r2SCAN run on BaInSn in P63/mmc, No. 194 finished: imaginary part of the dielectric constant due to interband transitions at 0.5 eV = 4.5, imaginary part of the dielectric constant due to interband transitions at 0.75 eV = 11, imaginary part of the dielectric constant due to interband transitions at 1 eV = 25, imaginary part of the dielectric constant due to interband transitions at 1.25 eV = 23, imaginary part of the dielectric constant due to interband transitions at 1.5 eV = 23, imaginary part of the dielectric constant due to interband transitions at 2 eV = 24